First-principles data

Task: estimate the r2SCAN meta-GGA result for amorphous Cu71Mo29 (remark: a learned potential made the glass).
Answer: mass density 9.266 g/cm3, mean coordination number ⟨r⟩ 12.333, average distance between bonded atoms 2.643 angstrom and formation energy per atom 0.244 eV per atom

Task: estimate the r2SCAN+rVV10 result for a-(SiO$_{2}$)$_{0.726}$(Al$_{2}$O$_{3}$)$_{0.204}$(B$_{2}$O$_{3}$)$_{0.07}$ (remark: a learned potential made the glass).
Answer: mass density 2.328 g/cm3, Young modulus 67.073 GPa, average cation coordination 3.968, average distance between bonded atoms 1.651 angstrom and formation energy per atom -2.950 eV per atom

Q: What does r2SCAN+rVV10 give for a-(SiO$_{2}$)$_{0.65}$(ZnO)$_{0.35}$ (remark: a learned potential made the glass)?
A: The mass density is 3.03 g/cm3.

Q: What does r2SCAN+rVV10 give for amorphous Sb34As20Se46 (remark: a learned potential made the glass)?
A: The mass density is 5.19 g/cm3.

Task: estimate the r2SCAN+rVV10 result for a-(SiO$_{2}$)$_{0.57}$(CaO)$_{0.24}$(BaO)$_{0.19}$ (remark: a learned potential made the glass).
Answer: mass density 3.35 g/cm3

Task: estimate the r2SCAN+rVV10 result for a-(SiO$_{2}$)$_{0.646}$(B$_{2}$O$_{3}$)$_{0.22}$(ZrO$_{2}$)$_{0.134}$ (remark: a learned potential made the glass; the cells have voids).
Answer: mass density 2.48 g/cm3

Q: What does r2SCAN+rVV10 give for amorphous Si75Al25 oxide (remark: a learned potential made the glass)?
A: The mass density is 2.300 g/cm3, the Young modulus is 70.895 GPa, the average cation coordination is 3.995, the average distance between bonded atoms is 1.648 angstrom and the formation energy per atom is -2.989 eV per atom.

Task: estimate the r2SCAN+rVV10 result for a-Si$_{0.53}$Al$_{0.4}$Ba$_{0.07}$O$_{1.483}$N$_{0.165}$ (remark: a learned potential made the glass).
Answer: mass density 2.941 g/cm3, Young modulus 93.354 GPa, average cation coordination 4.396, average distance between bonded atoms 1.862 angstrom and formation energy per atom -2.871 eV per atom

Q: What does r2SCAN+rVV10 give for a-Ge$_{15}$Te$_{35}$S$_{50}$ (remark: a learned potential made the glass)?
A: The mass density is 3.94 g/cm3.

Q: What does a learned potential give for a-Si$_{0.71}$Sr$_{0.19}$Ta$_{0.1}$O$_{1.07}$N$_{0.527}$?
A: The mass density is 3.620 g/cm3, the number density is 71.518 atoms/nm³ and the mean coordination of the cations is 4.680.

Q: What does r2SCAN+rVV10 give for an amorphous solid of 43.1% SiO2, 56.9% PbO by moles (remark: a learned potential made the glass)?
A: The mass density is 6.21 g/cm3.

Q: What does r2SCAN+rVV10 give for a-(TiO$_{2}$)$_{0.824}$(Nb$_{2}$O$_{5}$)$_{0.176}$ (remark: a learned potential made the glass)?
A: The mass density is 4.05 g/cm3.

Q: What does r2SCAN+rVV10 give for amorphous Si54B35Zr11 oxynitride with 11% N (remark: a learned potential made the glass)?
A: The mass density is 2.564 g/cm3, the Young modulus is 65.125 GPa, the average cation coordination is 3.784, the average distance between bonded atoms is 1.633 angstrom and the formation energy per atom is -2.653 eV per atom.

Q: What does r2SCAN+rVV10 give for a-Ge$_{29}$As$_{30}$Se$_{41}$ (remark: a learned potential made the glass)?
A: The mass density is 4.59 g/cm3.

Q: What does r2SCAN+rVV10 give for amorphous Si36Al31Ti17Na16 oxide (remark: a learned potential made the glass)?
A: The mass density is 2.684 g/cm3, the Young modulus is 71.835 GPa, the average cation coordination is 4.483, the average distance between bonded atoms is 1.893 angstrom and the formation energy per atom is -3.023 eV per atom.

Q: What does r2SCAN+rVV10 give for a-Ge$_{18}$Sb$_{47}$S$_{35}$ (remark: a learned potential made the glass)?
A: The mass density is 4.771 g/cm3, the Young modulus is 28.826 GPa, the mean coordination number ⟨r⟩ is 2.883, the average distance between bonded atoms is 2.599 angstrom and the formation energy per atom is -0.063 eV per atom.

Task: estimate the r2SCAN+rVV10 result for amorphous Si52Ge34Al14 oxide (remark: a learned potential made the glass).
Answer: mass density 2.89 g/cm3

Task: estimate the r2SCAN+rVV10 result for amorphous As34Te66 (remark: a learned potential made the glass).
Answer: mass density 5.46 g/cm3

Q: What does r2SCAN meta-GGA give for amorphous Zr$_{41}$Ti$_{34}$Ni$_{25}$ alloy (remark: a learned potential made the glass)?
A: The mass density is 6.349 g/cm3, the mean coordination number ⟨r⟩ is 12.32, the average distance between bonded atoms is 2.936 angstrom and the formation energy per atom is -0.102 eV per atom.

Task: estimate the r2SCAN meta-GGA result for amorphous Fe$_{56}$Ni$_{20}$B$_{13}$P$_{11}$ alloy (remark: a learned potential made the glass).
Answer: mass density 7.369 g/cm3, mean coordination number ⟨r⟩ 12.045, average distance between bonded atoms 2.476 angstrom and formation energy per atom -0.093 eV per atom

Task: estimate the r2SCAN+rVV10 result for amorphous Ge46Te54 oxide (remark: a learned potential made the glass).
Answer: mass density 4.97 g/cm3

Task: estimate the r2SCAN meta-GGA result for amorphous Fe83P12Co5 (remark: a learned potential made the glass).
Answer: mass density 7.356 g/cm3, mean coordination number ⟨r⟩ 12.349, average distance between bonded atoms 2.571 angstrom and formation energy per atom -0.021 eV per atom

Q: What does r2SCAN+rVV10 give for a-As$_{17}$Sb$_{23}$P$_{9}$Se$_{51}$ (remark: a learned potential made the glass)?
A: The mass density is 4.83 g/cm3.

Q: What does r2SCAN+rVV10 give for a-(HfO$_{2}$)$_{0.56}$(SiO$_{2}$)$_{0.297}$(La$_{2}$O$_{3}$)$_{0.143}$ (remark: a learned potential made the glass)?
A: The mass density is 6.83 g/cm3.